Calculated properties

We ran SevenNet-0 (machine-learned potential) on NiFeK2Cl6 (space group C2) (remark: doubtful: the cell and its end members may not have kept one structure) and found that its mixing energy relative to KFeCl3 and KNiCl3 in the C2/m structure is -6.326 meV/atom.